DFT results

Within DFT-r2SCAN, Pb4SSeTe2 (Pmm2) (+1.6% biaxial strain in the (010) plane) is found to have a d_max from Se to its first coordination shell of 3.225 angstrom.
Sn2Ge2SSe2Te (Pm) (at 3 GPa) was studied in rev-vdW-DF2, where its d_max from Se to its first coordination shell equals 2.798 angstrom and its ΔV/V equals -7.782 %.
Within DFT-PBEsol, β-Ga2Se3 (ε_biax = -1.5% in the (001) plane) is found to have a d_max from Se to its first coordination shell of 2.469 angstrom and a relative change in the (001) interplanar spacing of 0.477 %.
ordered PbSnSTe0.5Se0.5 (Pmm2, no. 25) (ε_biax = +3% in the (001) plane) was studied in DFT-PBE, where its d_max from Se to its first coordination shell equals 3.184 angstrom and its relative change in the (001) interplanar spacing equals -2.472 %.
Within DFT-PBEsol, CuInSSe (Pmm2, no. 25) (-0.75% uniaxial strain parallel to [100]) is found to have a d_max from Se to its first coordination shell of 2.588 angstrom and a mean strain normal to the load axis of 0.258 %.
Within DFT-PBEsol, PbCd3S2Se2 (Cm) (-2% biaxial strain in the (100) plane) is found to have a d_max from Se to its first coordination shell of 2.933 angstrom.
Within DFT-PBEsol, Cs3Bi7Se12 (Cm, no. 8) (+2% uniaxial strain parallel to [100]) is found to have a d_max from Se to its first coordination shell of 3.174 angstrom and a mean strain normal to the load axis of -0.538 %.
CdZn3S3Se (Cm) (+1.6% biaxial strain in the (001) plane) was studied in DFT-PBE, where its d_max from Se to its first coordination shell equals 2.522 angstrom and its relative change in the (001) interplanar spacing equals -1.581 %.
Within DFT-PBE, K2Na3Ag3Se4 (Cm, no. 8) (ε_biax = -2% in the (001) plane) is found to have a d_max from Se to its first coordination shell of 2.864 angstrom and a relative change in the (001) interplanar spacing of 1.496 %.
Within rev-vdW-DF2, beta-SnSe (Cmcm) is found to have a d_max from Se to its first coordination shell of 3.025 angstrom.
ordered GeS0.125Se0.875 (Pm, no. 6) (-2.4% uniaxial strain parallel to [010]) was studied in rev-vdW-DF2, where its d_max from Se to its first coordination shell equals 2.613 angstrom and its mean strain normal to the load axis equals 1.113 %.
Within DFT-PBE, marcasite-type FeSe2 (Pnnm, no. 58) (ε_biax = +1% in the (010) plane) is found to have a d_max from Se to its first coordination shell of 2.615 angstrom and a relative change in the (010) interplanar spacing of -0.290 %.
Within DFT-PBEsol, ordered PbS0.25Se0.5Te0.25 (C2/m, no. 12) (+1% uniaxial strain parallel to [010]) is found to have a d_max from Se to its first coordination shell of 3.071 angstrom and a mean strain normal to the load axis of -0.325 %.
MnSbSe2I (C2/m, no. 12) (ε_biax = +1.5% in the (001) plane) was studied in DFT-PBE, where its d_max from Se to its first coordination shell equals 2.839 angstrom and its relative change in the (001) interplanar spacing equals -1.115 %.
orthorhombic Cu2GeSe3 (Imm2, no. 44) (ε_biax = -0.5% in the (001) plane) was studied in DFT-r2SCAN, where its d_max from Se to its first coordination shell equals 2.502 angstrom.
CdMnSe2 (C2/m) (-0.5% biaxial strain in the (010) plane) was studied in DFT-PBEsol, where its d_max from Se to its first coordination shell equals 2.824 angstrom and its relative change in the (010) interplanar spacing equals 0.575 %.
Within DFT-PBEsol, ordered In0.5Al0.5S0.75Se0.25 (Pm, no. 6) (ε_biax = -0.75% in the (010) plane) is found to have a d_max from Se to its first coordination shell of 2.678 angstrom and a relative change in the (010) interplanar spacing of 0.338 %.
ZrPdSe4 (P2/m, no. 10) (-2.4% uniaxial strain parallel to [001]) was studied in rev-vdW-DF2, where its d_max from Se to its first coordination shell equals 2.694 angstrom and its mean strain normal to the load axis equals 0.735 %.
Within DFT-r2SCAN, ordered CdS0.5Se0.25Te0.25 (Cm, no. 8) (ε_biax = -1% in the (001) plane) is found to have a d_max from Se to its first coordination shell of 2.689 angstrom and a relative change in the (001) interplanar spacing of 1.184 %.
ordered P2Se0.5S2.5 (Cm, no. 8) (P = 1 GPa) was studied in PBE+D3(BJ), where its d_max from Se to its first coordination shell equals 2.462 angstrom and its ΔV/V equals -3.750 %.
Within DFT-PBEsol, PbGe3Se4 (Cm, no. 8) (ε_biax = -1% in the (010) plane) is found to have a d_max from Se to its first coordination shell of 3.079 angstrom and a relative change in the (010) interplanar spacing of 0.530 %.
Within PBE+D3(BJ), Hf2ZrSe5Te (Cm) (-1.5% biaxial strain in the (100) plane) is found to have a d_max from Se to its first coordination shell of 2.712 angstrom and a relative change in the (100) interplanar spacing of 1.248 %.
Within DFT-PBE, ordered CdS0.125Se0.125Te0.75 (Pmm2, no. 25) (ε_biax = +0.5% in the (100) plane) is found to have a d_max from Se to its first coordination shell of 2.717 angstrom and a relative change in the (100) interplanar spacing of -0.428 %.
Cu2WS2Se2 (Fmm2, no. 42) (P = 6 GPa) was studied in PBE+D3(BJ), where its d_max from Se to its first coordination shell equals 2.385 angstrom and its ΔV/V equals -12.58 %.